| crystal | space group | theory | result |
|---|---|---|---|
| BaMo$_{2}$(PO$_{4}$)$_{3}$ | R$\bar{3}$c, rhombohedral | r²SCAN+U | interband ε2 (0.5 eV) 2.5; interband ε2 (0.75 eV) 2.2; interband ε2 (1 eV) 0.67; interband ε2 (1.25 eV) 0.47; interband ε2 (1.5 eV) 0.07; interband ε2 (2 eV) 0.02 |
| WFe$_{4}$Pt | F$\bar{4}$3m, cubic | r²SCAN | mean Bader basin volume (W) 15.4 Å³; mean Bader basin volume (Fe) 10.5 Å³; mean Bader basin volume (Pt) 18.5 Å³ |
| CsRuInH$_{6}$ | P312, trigonal | r²SCAN | elastic constant (C11) 92.0 GPa; elastic constant (C12) 47.0 GPa; elastic constant (C13) 10.5 GPa; elastic constant (C33) 59.7 GPa; elastic constant (C44) 0.9 GPa; elastic constant (C15) -1.1 GPa |
| VMoAl | P3m1, trigonal | r²SCAN | bulk modulus 192 GPa |
| MnRh$_{2}$Zn | Fm$\bar{3}$m, cubic | r²SCAN | electrons per atom (filled shells, Mn 3d) 5.5; band centre from the Fermi level (filled shells, Mn 3d) -2.74 eV; electrons per atom (filled shells, Rh 4d) 8.6; band centre from the Fermi level (filled shells, Rh 4d) -2.41 eV; electrons per atom (filled shells, Zn 3d) 10; band centre from the Fermi level (filled shells, Zn 3d) -6.84 eV |
| NbAu$_{4}$Zn$_{3}$ | P4/mmm, tetragonal | r²SCAN | states at the Fermi level per eV per atom of its element (Nb 4d) 1.20; states at the Fermi level per eV per atom of its element (Au 5d) 0.088; states at the Fermi level per eV per atom of its element (Zn 3d) 0.005 |
| SrEuAsBr | R3m | r²SCAN+rVV10 | magnetisation 0.65 T; spin polarisation at Fermi level 99 % |
| EuHBr | P4/nmm, tetragonal | r²SCAN | magnetisation 1.31 T |
| La$_{3}$BiO$_{6}$ | R$\bar{3}$, rhombohedral | r²SCAN | distance to the next valence band 0.28 eV |
| FePtSb$_{4}$ | P2/m, monoclinic | r²SCAN | nearest neighbours (Fe–Sb) 2.53 Å; nearest neighbours (Pt–Sb) 2.68 Å |
| SrRhIrP$_{2}$ | I$\bar{4}$m2, tetragonal | r²SCAN | states at the Fermi level 0.39 per eV per atom |
| K3Ce(PO4)2 | P21/m | r²SCAN+U | other spins edge below the valence band top 2.27 eV; other spins edge above the conduction band bottom 0.83 eV |
| TlIrOCl$_{4}$ | C2/m, monoclinic | r²SCAN+rVV10 | theoretical band gap 0.00 eV |
| L10 CoNi | P4/mmm, tetragonal | r²SCAN | mean Bader basin volume (Co) 10.5 Å³; mean Bader basin volume (Ni) 10.8 Å³ |
| Pd$_{2}$PuO$_{6}$ | P$\bar{3}$1m, trigonal | r²SCAN | volume 12.2 Å³ per atom |
| Sr$_{2}$InSi$_{2}$ | Cmmm, orthorhombic | r²SCAN | volume 27.4 Å³ per atom |